Calculated properties

## a-InGaZnO4 cooled at a rate of 270 × 10¹² K/s, In atom (bonded to 5 O; 3.69 Å from the defect) at interstitial H (charge +1; as a hydroxyl; nearest metals Zn at 2.3 Å, In at 2.5 Å, Zn at 2.8 Å, In at 2.9 Å and Zn at 3.1 Å)
LAK on r2SCAN geometries results
remark: such values missed their lab check, which had only other elements; a learned potential made the glass
quadrupole coupling C_Q of ¹¹⁵In: 189 MHz

## amorphous In-Ga oxide (In:Ga = 1:1), In atom (bonded to 4 O and 1 H; to 5 O without the defect; 1.94 Å from the defect) at an O vacancy holding one H (charge +1; as H on metal; the missing O was bonded to 2 In and 1 Ga; nearest metals Ga at 1.7 Å, In at 2.1 Å, In at 2.8 Å, Ga at 3.1 Å and Ga at 3.2 Å)
LAK on r2SCAN geometries results
remark: such values missed their lab check, which had only other elements; a learned potential made the glass
quadrupole coupling C_Q of ¹¹⁵In: 173 MHz

## amorphous InGaZnO_x (In/Ga/Zn molar ratio 3/1/2), In atom (bonded to 6 O at 2.11 to 2.49 Å), defect-free, quenched sample 4
DFT-r2SCAN results
remark: such values missed their lab check, which had only other elements; a learned potential made the glass
quadrupole coupling C_Q of ¹¹⁵In: -185 MHz
field-gradient asymmetry η: 0.73

## amorphous In-Ga-O with In:Ga = 3:1, In atom (bonded to 6 O at 2.15 to 2.34 Å), defect-free, quenched sample 4
LAK on r2SCAN geometries results
remark: such values missed their lab check, which had only other elements; a learned potential made the glass
quadrupole coupling C_Q of ¹¹⁵In: -162 MHz

## amorphous InGaZnO_x (In/Ga/Zn molar ratio 2/1/1), In atom (bonded to 6 O at 2.11 to 2.21 Å), defect-free, quenched sample 5
HSE06 on r2SCAN geometries results
remark: such values missed their lab check, which had only other elements; a learned potential made the glass
quadrupole coupling C_Q of ¹¹⁵In: 120 MHz

## amorphous In-Zn oxide (In:Zn = 1:1), In atom (bonded to 6 O at 2.09 to 2.52 Å), defect-free, quenched sample 2
HSE06 on r2SCAN geometries results
remark: such values missed their lab check, which had only other elements; a learned potential made the glass
quadrupole coupling C_Q of ¹¹⁵In: -237 MHz

## amorphous In-Zn-O with In:Zn = 5:1, In atom (bonded to 6 O; 3.52 Å from the defect) at an O vacancy holding two H (charge 0; as two H on metals; the missing O was bonded to 3 In; nearest metals In at 2.0 Å, In at 2.1 Å, In at 2.3 Å, In at 2.8 Å and In at 3.3 Å)
HSE06 on r2SCAN geometries results
remark: such values missed their lab check, which had only other elements; a learned potential made the glass; the sign means little, as η is near 1
quadrupole coupling C_Q of ¹¹⁵In: -208 MHz

## amorphous In-Ga-Zn oxide (In:Ga:Zn = 1:1:4), In atom (bonded to 5 O; 3.86 Å from the defect) at interstitial H (charge +1; as a hydroxyl; nearest metals Zn at 2.3 Å, Zn at 2.4 Å, Zn at 2.4 Å, In at 2.5 Å and Zn at 2.6 Å)
DFT-r2SCAN results
remark: such values missed their lab check, which had only other elements; a learned potential made the glass; includes a lasting rearrangement of the glass
quadrupole coupling C_Q of ¹¹⁵In: 318 MHz
field-gradient asymmetry η: 0.62

## amorphous InGaZnO_x (In/Ga/Zn molar ratio 4/1/1), In atom (bonded to 6 O at 2.07 to 2.49 Å), defect-free, quenched sample 4
DFT-r2SCAN results
remark: such values missed their lab check, which had only other elements; a learned potential made the glass
quadrupole coupling C_Q of ¹¹⁵In: 219 MHz
field-gradient asymmetry η: 0.83

## amorphous In2O3, In atom (bonded to 4 O; 2.81 Å from the defect) at interstitial H (charge +1; as a hydroxyl; nearest metals In at 2.6 Å, In at 2.6 Å, In at 2.8 Å, In at 2.8 Å and In at 3.5 Å)
LAK on r2SCAN geometries results
remark: such values missed their lab check, which had only other elements; a learned potential made the glass
quadrupole coupling C_Q of ¹¹⁵In: 185 MHz

## amorphous InGaZnO_x (In/Ga/Zn molar ratio 5/1/6), In atom (bonded to 5 O at 2.04 to 2.28 Å), defect-free, quenched sample 3
DFT-r2SCAN results
remark: such values missed their lab check, which had only other elements; a learned potential made the glass
quadrupole coupling C_Q of ¹¹⁵In: -253 MHz
field-gradient asymmetry η: 0.65

## amorphous InGaZnO_x (In/Ga/Zn molar ratio 2/1/2), In atom (with a share of the trapped electrons; neighbours O at 2.18, 2.21, 2.21, 2.34 and 2.36 Å; nearest metal In at 2.90 Å; 2.64 Å from the defect) at interstitial H (charge -1; as a hydroxyl; nearest metals In at 2.6 Å, In at 2.6 Å, Zn at 2.7 Å, Zn at 2.8 Å and Zn at 3.0 Å)
HSE06 on r2SCAN geometries results
remark: such values missed their lab check, which had only other elements; a learned potential made the glass; it may ionize in a larger cell; metals trap two of the electrons, and in HSE06 such forms are almost never as stable as charge +1; includes a lasting rearrangement of the glass; the sign means little, as η is near 1
quadrupole coupling C_Q of ¹¹⁵In: 151 MHz
field-gradient asymmetry η: 0.99